Compound	Method	Remark	Energy of the defect at the boundary minus that of the same defect in bulk IrAl [eV]
diffusion of the substitutional Cl–Ir-vacancy pair along the Σ3 (111)[1-10] STGB of CsCl-type IrAl	RPBE	not checked against measurements	-2.60